crystal & case & theory & remark & initial-state O 1s core-level shift (CLS) from the mean O binding energy in the defect-free film [eV] & change in the atom's initial-state O 1s binding energy on introducing the defect [eV] \\
\hline
melt-quenched amorphous InGaZnO$_{4}$ (quench rate 270 K/ps) & O atom (neighbours Zn at 1.85 Å (which has 4 O), Ga at 2.05 Å (6 O), In at 2.07 Å (6 O), Zn at 2.10 Å (6 O); H at 2.22 Å; 2.22 Å from the defect) at interstitial H (charge -1; as H on metal; nearest metals Ga at 1.5 Å, Zn at 2.5 Å, In at 2.6 Å, Zn at 2.9 Å and In at 3.3 Å) & DFT-r2SCAN & not checked against measurements; a learned potential made the glass; usually not the lowest form at this charge; without the cell's charged background, about 0.2 eV higher per unit of positive charge; with the core hole its sign may differ & -0.55 & -0.72 \\